Computed values

Task: estimate the DFT (r2SCAN) result for Sc3TiRu4 (space group P4/mmm, tetragonal).
Answer: plasma frequency ωp 6.26 eV, Fermi-surface rms average of vF 6.26 ×10⁵ m/s, interconnect figure of merit ρλ 8.57 ×10⁻¹⁶ Ω m², minimum unscreened plasma frequency 5.79 eV, largest intraband plasma frequency 6.48 eV and ρ0λ along the best axis 8.07 ×10⁻¹⁶ Ω m²

Task: estimate the DFT (r2SCAN) result for MnNi14Zn (space group Amm2, orthorhombic).
Answer: plasma frequency ωp 5.35 eV, Fermi-surface rms average of vF 3.46 ×10⁵ m/s, interconnect figure of merit ρλ 8.32 ×10⁻¹⁶ Ω m², minimum unscreened plasma frequency 4.94 eV, largest intraband plasma frequency 5.67 eV and ρ0λ along the best axis 6.71 ×10⁻¹⁶ Ω m²

Q: What does DFT (r2SCAN) give for Sc2PtGa3 (space group Fmmm, orthorhombic)?
A: The plasma frequency ωp is 3.87 eV, the Fermi-surface rms average of vF is 4.82 ×10⁵ m/s, the interconnect figure of merit ρλ is 17.0 ×10⁻¹⁶ Ω m², the minimum unscreened plasma frequency is 2.77 eV, the largest intraband plasma frequency is 5.12 eV and the ρ0λ along the best axis is 10.2 ×10⁻¹⁶ Ω m².

Task: estimate the DFT (r2SCAN) result for Ag7PdF12 (space group R-3, rhombohedral).
Answer: plasma frequency ωp 0.92 eV, Fermi-surface rms average of vF 1.48 ×10⁵ m/s, interconnect figure of merit ρλ 91.7 ×10⁻¹⁶ Ω m², minimum unscreened plasma frequency 0.84 eV, largest intraband plasma frequency 1.06 eV and ρ0λ along the best axis 69.5 ×10⁻¹⁶ Ω m²

Q: What does DFT (r2SCAN) give for Cr2NiRh5 (space group I4/mmm, tetragonal)?
A: The plasma frequency ωp is 6.31 eV, the Fermi-surface rms average of vF is 4.25 ×10⁵ m/s, the interconnect figure of merit ρλ is 5.73 ×10⁻¹⁶ Ω m², the minimum unscreened plasma frequency is 6.18 eV, the largest intraband plasma frequency is 6.38 eV and the ρ0λ along the best axis is 5.58 ×10⁻¹⁶ Ω m².

Q: What does r2SCAN+rVV10 give for Y6IrTe5 (space group C2/m, monoclinic)?
A: The plasma frequency ωp is 1.32 eV, the Fermi-surface rms average of vF is 2.06 ×10⁵ m/s, the interconnect figure of merit ρλ is 63.0 ×10⁻¹⁶ Ω m², the minimum unscreened plasma frequency is 1.18 eV, the largest intraband plasma frequency is 1.41 eV and the ρ0λ along the best axis is 53.5 ×10⁻¹⁶ Ω m².

Q: What does r2SCAN+rVV10 give for Ba8Rh3Pt (space group R-3m, rhombohedral)?
A: The plasma frequency ωp is 2.86 eV, the Fermi-surface rms average of vF is 4.38 ×10⁵ m/s, the interconnect figure of merit ρλ is 27.6 ×10⁻¹⁶ Ω m², the minimum unscreened plasma frequency is 2.69 eV, the largest intraband plasma frequency is 3.18 eV and the ρ0λ along the best axis is 22.3 ×10⁻¹⁶ Ω m².

Task: estimate the DFT (r2SCAN) result for Sc2HfZr (space group Pmm2, orthorhombic).
Answer: plasma frequency ωp 3.05 eV, Fermi-surface rms average of vF 2.56 ×10⁵ m/s, interconnect figure of merit ρλ 14.5 ×10⁻¹⁶ Ω m², minimum unscreened plasma frequency 2.59 eV, largest intraband plasma frequency 3.69 eV and ρ0λ along the best axis 10.3 ×10⁻¹⁶ Ω m²

Task: estimate the DFT (r2SCAN) result for FeRu4Zn2Ge (space group P4/mmm, tetragonal).
Answer: plasma frequency ωp 3.71 eV, Fermi-surface rms average of vF 2.72 ×10⁵ m/s, interconnect figure of merit ρλ 11.2 ×10⁻¹⁶ Ω m², minimum unscreened plasma frequency 3.35 eV, largest intraband plasma frequency 3.88 eV and ρ0λ along the best axis 10.5 ×10⁻¹⁶ Ω m²

Q: What does r2SCAN+rVV10 give for Pd2RuTe6 (space group Pnnm, orthorhombic)?
A: The plasma frequency ωp is 2.28 eV, the Fermi-surface rms average of vF is 3.66 ×10⁵ m/s, the interconnect figure of merit ρλ is 37.5 ×10⁻¹⁶ Ω m², the minimum unscreened plasma frequency is 2.09 eV, the largest intraband plasma frequency is 2.37 eV and the ρ0λ along the best axis is 34.7 ×10⁻¹⁶ Ω m².

Task: estimate the DFT (r2SCAN) result for Sr2Au2In (space group C2/c, monoclinic).
Answer: plasma frequency ωp 3.29 eV, Fermi-surface rms average of vF 4.20 ×10⁵ m/s, interconnect figure of merit ρλ 21.1 ×10⁻¹⁶ Ω m², minimum unscreened plasma frequency 3.01 eV, largest intraband plasma frequency 3.75 eV and ρ0λ along the best axis 17.3 ×10⁻¹⁶ Ω m²

Task: estimate the DFT (r2SCAN) result for SrMgGa3 (space group I-4m2, tetragonal).
Answer: plasma frequency ωp 4.54 eV, Fermi-surface rms average of vF 8.47 ×10⁵ m/s, interconnect figure of merit ρλ 20.9 ×10⁻¹⁶ Ω m², minimum unscreened plasma frequency 3.53 eV, largest intraband plasma frequency 4.97 eV and ρ0λ along the best axis 17.8 ×10⁻¹⁶ Ω m²

Q: What does DFT (r2SCAN) give for Rh3Zn4 (space group R-3, rhombohedral)?
A: The plasma frequency ωp is 4.34 eV, the Fermi-surface rms average of vF is 4.98 ×10⁵ m/s, the interconnect figure of merit ρλ is 15.4 ×10⁻¹⁶ Ω m², the minimum unscreened plasma frequency is 4.17 eV, the largest intraband plasma frequency is 4.43 eV and the ρ0λ along the best axis is 14.7 ×10⁻¹⁶ Ω m².

Q: What does DFT (r2SCAN) give for ScZrCSe (space group P-3m1, trigonal)?
A: The plasma frequency ωp is 2.55 eV, the Fermi-surface rms average of vF is 4.18 ×10⁵ m/s, the interconnect figure of merit ρλ is 33.6 ×10⁻¹⁶ Ω m², the minimum unscreened plasma frequency is 0.70 eV, the largest intraband plasma frequency is 3.09 eV and the ρ0λ along the best axis is 23.0 ×10⁻¹⁶ Ω m².

Task: estimate the DFT (r2SCAN) result for La3Sn2 (space group P4/mbm, tetragonal).
Answer: plasma frequency ωp 1.27 eV, Fermi-surface rms average of vF 2.21 ×10⁵ m/s, interconnect figure of merit ρλ 77.0 ×10⁻¹⁶ Ω m², minimum unscreened plasma frequency 1.15 eV, largest intraband plasma frequency 1.32 eV and ρ0λ along the best axis 74.6 ×10⁻¹⁶ Ω m²

Q: What does DFT (r2SCAN) give for Ti4GaSnN2 (space group P-6m2, hexagonal)?
A: The plasma frequency ωp is 3.95 eV, the Fermi-surface rms average of vF is 4.05 ×10⁵ m/s, the interconnect figure of merit ρλ is 14.2 ×10⁻¹⁶ Ω m², the minimum unscreened plasma frequency is 2.84 eV, the largest intraband plasma frequency is 4.40 eV and the ρ0λ along the best axis is 12.2 ×10⁻¹⁶ Ω m².

Q: What does DFT (r2SCAN) give for ZrCu2Al2 (space group I4/mmm)?
A: The plasma frequency ωp is 5.20 eV, the Fermi-surface rms average of vF is 5.91 ×10⁵ m/s, the interconnect figure of merit ρλ is 11.4 ×10⁻¹⁶ Ω m², the minimum unscreened plasma frequency is 4.66 eV, the largest intraband plasma frequency is 5.45 eV and the ρ0λ along the best axis is 11.0 ×10⁻¹⁶ Ω m².

Q: What does DFT (r2SCAN) give for MnFeCo2 (space group Imm2, orthorhombic)?
A: The plasma frequency ωp is 5.58 eV, the Fermi-surface rms average of vF is 5.99 ×10⁵ m/s, the interconnect figure of merit ρλ is 11.4 ×10⁻¹⁶ Ω m², the minimum unscreened plasma frequency is 4.93 eV, the largest intraband plasma frequency is 6.02 eV and the ρ0λ along the best axis is 9.26 ×10⁻¹⁶ Ω m².

Q: What does DFT (r2SCAN) give for TaNiAu (space group Imm2, orthorhombic)?
A: The plasma frequency ωp is 4.49 eV, the Fermi-surface rms average of vF is 4.73 ×10⁵ m/s, the interconnect figure of merit ρλ is 11.8 ×10⁻¹⁶ Ω m², the minimum unscreened plasma frequency is 3.18 eV, the largest intraband plasma frequency is 5.97 eV and the ρ0λ along the best axis is 6.82 ×10⁻¹⁶ Ω m².

Task: estimate the DFT (r2SCAN) result for CePt2In (space group P6_3/mmc, hexagonal).
Answer: plasma frequency ωp 3.78 eV, Fermi-surface rms average of vF 3.01 ×10⁵ m/s, interconnect figure of merit ρλ 14.5 ×10⁻¹⁶ Ω m², minimum unscreened plasma frequency 3.22 eV, largest intraband plasma frequency 4.03 eV and ρ0λ along the best axis 13.2 ×10⁻¹⁶ Ω m²

Q: What does DFT (r2SCAN) give for Rh2Al8Ge (space group C2/m, monoclinic)?
A: The plasma frequency ωp is 4.50 eV, the Fermi-surface rms average of vF is 6.99 ×10⁵ m/s, the interconnect figure of merit ρλ is 18.4 ×10⁻¹⁶ Ω m², the minimum unscreened plasma frequency is 4.13 eV, the largest intraband plasma frequency is 4.97 eV and the ρ0λ along the best axis is 15.2 ×10⁻¹⁶ Ω m².

Q: What does DFT (r2SCAN) give for Mg2Ag7In2 (space group Imm2, orthorhombic)?
A: The plasma frequency ωp is 5.81 eV, the Fermi-surface rms average of vF is 9.49 ×10⁵ m/s, the interconnect figure of merit ρλ is 14.7 ×10⁻¹⁶ Ω m², the minimum unscreened plasma frequency is 4.88 eV, the largest intraband plasma frequency is 6.85 eV and the ρ0λ along the best axis is 11.2 ×10⁻¹⁶ Ω m².

Task: estimate the DFT (r2SCAN) result for SrPdN (space group P4_2/mmc, tetragonal).
Answer: plasma frequency ωp 4.17 eV, Fermi-surface rms average of vF 5.61 ×10⁵ m/s, interconnect figure of merit ρλ 15.9 ×10⁻¹⁶ Ω m², minimum unscreened plasma frequency 0.57 eV, largest intraband plasma frequency 5.09 eV and ρ0λ along the best axis 10.7 ×10⁻¹⁶ Ω m²

Task: estimate the DFT (r2SCAN) result for La2Ru5Si4 (space group Fmmm, orthorhombic).
Answer: plasma frequency ωp 2.06 eV, Fermi-surface rms average of vF 4.06 ×10⁵ m/s, interconnect figure of merit ρλ 50.4 ×10⁻¹⁶ Ω m², minimum unscreened plasma frequency 1.92 eV, largest intraband plasma frequency 2.17 eV and ρ0λ along the best axis 43.6 ×10⁻¹⁶ Ω m²

Q: What does DFT (r2SCAN) give for YRhPdAu (space group Pmmm, orthorhombic)?
A: The plasma frequency ωp is 4.45 eV, the Fermi-surface rms average of vF is 5.07 ×10⁵ m/s, the interconnect figure of merit ρλ is 13.2 ×10⁻¹⁶ Ω m², the minimum unscreened plasma frequency is 4.07 eV, the largest intraband plasma frequency is 4.94 eV and the ρ0λ along the best axis is 10.9 ×10⁻¹⁶ Ω m².

Q: What does DFT (r2SCAN) give for CaFeNiAs2 (space group I-4m2, tetragonal)?
A: The plasma frequency ωp is 2.02 eV, the Fermi-surface rms average of vF is 2.65 ×10⁵ m/s, the interconnect figure of merit ρλ is 33.5 ×10⁻¹⁶ Ω m², the minimum unscreened plasma frequency is 1.30 eV, the largest intraband plasma frequency is 2.30 eV and the ρ0λ along the best axis is 26.0 ×10⁻¹⁶ Ω m².

Task: estimate the DFT (r2SCAN) result for Mn2Pd8Sb (space group C2/m, monoclinic).
Answer: plasma frequency ωp 3.21 eV, Fermi-surface rms average of vF 4.22 ×10⁵ m/s, interconnect figure of merit ρλ 21.9 ×10⁻¹⁶ Ω m², minimum unscreened plasma frequency 2.64 eV, largest intraband plasma frequency 3.70 eV and ρ0λ along the best axis 17.0 ×10⁻¹⁶ Ω m²

Q: What does DFT (r2SCAN) give for Sr2Zn4AlSi3 (space group P-4m2)?
A: The plasma frequency ωp is 4.11 eV, the Fermi-surface rms average of vF is 7.54 ×10⁵ m/s, the interconnect figure of merit ρλ is 25.4 ×10⁻¹⁶ Ω m², the minimum unscreened plasma frequency is 1.57 eV, the largest intraband plasma frequency is 4.91 eV and the ρ0λ along the best axis is 18.5 ×10⁻¹⁶ Ω m².

Q: What does DFT (r2SCAN) give for Sr2Zn3Sn5 (space group Ibam, orthorhombic)?
A: The plasma frequency ωp is 4.58 eV, the Fermi-surface rms average of vF is 8.84 ×10⁵ m/s, the interconnect figure of merit ρλ is 22.2 ×10⁻¹⁶ Ω m², the minimum unscreened plasma frequency is 2.11 eV, the largest intraband plasma frequency is 5.42 eV and the ρ0λ along the best axis is 16.2 ×10⁻¹⁶ Ω m².

Q: What does r2SCAN+U+rVV10 give for NaV3Br8 (space group R-3m, rhombohedral)?
A: The plasma frequency ωp is 0.47 eV, the Fermi-surface rms average of vF is 0.88 ×10⁵ m/s, the interconnect figure of merit ρλ is 210 ×10⁻¹⁶ Ω m², the minimum unscreened plasma frequency is 0.47 eV, the largest intraband plasma frequency is 0.48 eV and the ρ0λ along the best axis is 189 ×10⁻¹⁶ Ω m².

Q: What does DFT (r2SCAN) give for Ga3Bi (space group Pm-3m)?
A: The plasma frequency ωp is 9.14 eV, the Fermi-surface rms average of vF is 12.9 ×10⁵ m/s and the interconnect figure of merit ρλ is 7.98 ×10⁻¹⁶ Ω m².

Q: What does DFT (r2SCAN) give for filled skutterudite PrOs4As12?
A: The plasma frequency ωp is 2.12 eV, the Fermi-surface rms average of vF is 2.50 ×10⁵ m/s and the interconnect figure of merit ρλ is 31.6 ×10⁻¹⁶ Ω m².